[DFT-HSE06] magnesia, technetium incorporated on the magnesium sublattice, charge +2, spin 3/2, about Oh symmetry, nucleus: Tc with 6 O at 2.02 Å, part of the defect and with the most spin: net spin on the atom (in its Voronoi cell) = 2.376 electrons, net s spin on the atom (in its PAW sphere) = 0.010 electrons, net p spin on the atom (in its PAW sphere) = 0.007 electrons, net d spin on the atom (in its PAW sphere) = 2.265 electrons, net f spin on the atom (in its PAW sphere) = 0.002 electrons
[DFT-r2SCAN] amorphous InGaZnO4 of low density (4.75 g/cm³), H atom (nearest O at 0.973 and 2.36 Å; its O has Ga at 2.07 Å (which has 5 O), Zn at 2.15 Å (4 O), In at 2.32 Å (5 O)) at interstitial H (charge 0; as a hydroxyl; nearest metals Ga at 2.4 Å, Zn at 2.6 Å, In at 2.7 Å, Ga at 3.2 Å and Zn at 3.2 Å) (remark: a learned potential made the glass; it may ionize in a larger cell): net s spin on the atom (in its PAW sphere) = 0.000 electrons
[DFT-PBEsol] (0001)-oriented α-Al2O3 with a hydroxylated surface (15.3 bridging OH sites/nm²), band of the Ru-C stretch of C bonded to O and Ru (one mode per cell) at the reacting site after the step Ru(dmbd)(CO)3 → Ru(dmbd)(CO)2* + CO (dmbd = 2,3-dimethylbutadiene), supercell cross-section 1.4 nm² (remark: the product may have lower forms): mean length of the stretching bonds = 1.871 Å
[r2SCAN with semicore states] amorphous InGaZnO_x (In/Ga/Zn molar ratio 1/3/2), O atom (bonded to 1 In, 2 Ga and 1 Zn at 1.86 to 2.45 Å), quenched, defect-free, sample ID 8 (remark: such values missed their lab check; a learned potential made the glass; the sign means little, as η is near 1): quadrupole coupling C_Q of ¹⁷O = 2.05 MHz
[DFT-r2SCAN] amorphous Ga-Zn mixed oxide with a molar Ga-to-Zn ratio of 1:1, O atom (bonded to 1 Ga and 2 Zn; 3.09 Å from the defect) at an O vacancy (charge +2; the missing O was bonded to 2 Ga and 1 Zn; nearest metals Ga at 2.0 Å, Ga at 2.1 Å, Zn at 2.5 Å, Ga at 3.3 Å and Ga at 3.4 Å) (remark: not checked against measurements; a learned potential made the glass; without the cell's charged background, about 0.2 eV higher per unit of positive charge; with the core hole its sign may differ): initial-state O 1s binding-energy shift (relative to its element's mean in the defect-free film) = -0.03 eV, initial-state O 1s binding-energy shift (relative to the same atom without the defect) = 0.32 eV
[RPBE on rescaled r2SCAN geometries] Al3Ni2 (P-3m1, #164), diffusion of interstitial chlorine (remark: not checked against measurements; the lowest interstitial has a host atom off its site, which may take a high barrier to reach; in the undisturbed crystal it would dissolve less, bind to vacancies much more strongly and perhaps move faster; one hop wasn't confirmed by a DFT saddle, so a barrier may be higher; reaching this path from the most stable site may cost more): migration barrier for diffusion within the (001) plane (without zero-point energy) = 0.99 eV, migration barrier for diffusion within the (001) plane (with zero-point energy from r2SCAN) = 0.98 eV
[ωB97M-V/SMD//B3LYP-D4] second transition-state structure for breaking the Si-O bond between SiF3 and OSi(OH)3 in a SiO2 cluster model through acid hydrolysis by H3O⁺ in aqueous solution, 4 further explicit waters, etchant at 1 mol/L, associative path; at this point: H transfer: Si-O Wiberg bond order (bond to the leaving group) = 0.68, intrinsic atomic orbital charge on the central Si = 2.04 e, intrinsic atomic orbital charge on the leaving O = -1.03 e
[r2SCAN+rVV10] W(110) (clean), band of the antisymmetric C-H stretch of CH3 bonded to Si and W (2 modes per cell) at the reacting site after the step SiMe3(NMe2) → SiMe3* + NMe2*, supercell cross-section 1.1 nm² (remark: the product may have lower forms): mean length of the stretching bonds = 1.094 Å, Cartesian force constant between the bond's two atoms (along the bond) = 30.3 eV/Å²
[DFT-HSE06] C dangling bond (backed by three C, a C on a Si site of the top layer) with added O near the interface of SiO2 on the polar faces of 4H-SiC (model 4), 1.1 Å from the SiO2/4H-SiC(0001) Si-face interface (interface 1), on the 4H-SiC side (remark: one site in one model; a lower structure may be missing; the defect moves or rebonds away from this site; its depth differs with its charge; this method missed its lab check): transition level above valence band of 4H-SiC (0/-1) = 1.76 eV
[harmonic transition-state theory on r2SCAN+rVV10//rev-vdW-DF2] the reaction SiH2N(CH3)2* → N(CH3)2* + SiH2* on Co/Si-terminated CoSi2(110) (remark: the same calculation in rev-vdW-DF2 missed its lab check on barriers; the saddle has no imaginary mode on a rigid slab; the barrier may be too low, as DFT didn't follow the whole path): log10 of the forward rate constant in s⁻¹ (200 °C) = 5.7, log10 of the forward rate constant in s⁻¹ (300 °C) = 7.1, log10 of the forward rate constant in s⁻¹ (400 °C) = 8.1, log10 of the backward rate constant in s⁻¹ (300 °C, per site at unit coverages) = 2.7
[DFT-PBEsol] OH-terminated α-cristobalite SiO2(101) with 4.9 single Si-OH groups per nm², band of the bend of OH bonded to Si (mixed with the Si-O stretch of OH bonded to Si; motion of the slab's own bonds; the higher in wavenumber of 2 such; one mode per cell) at the reacting site after the step Mg-O-H* + HfCl4 → Mg-O-HfCl3* + HCl (earlier: MgCp2 binds at O-H and loses Cp as CpH, then H2O replaces the grafted group's Cp with OH, releasing CpH), supercell cross-section 1.6 nm² (remark: not checked against measurements; the product may have lower forms; rough, from few k-points): infrared intensity (per cell, summed over both in-plane directions) = 18 km/mol
[HSE06 on r2SCAN geometries] amorphous In-Ga-Zn oxide (In:Ga:Zn = 3:2:1), In atom (bonded to 5 O; 3.90 Å from the defect) at an O vacancy holding one H (charge -1; as H on metal; the missing O was bonded to 2 In and 1 Ga; nearest metals Ga at 1.9 Å, In at 2.3 Å, In at 2.3 Å, In at 3.3 Å and In at 3.5 Å) (remark: such values missed their lab check, which had only other elements; a learned potential made the glass; it may ionize in a larger cell; metals trap two of the electrons, and in HSE06 such forms are almost never as stable as charge +1): quadrupole coupling C_Q of ¹¹⁵In = 230 MHz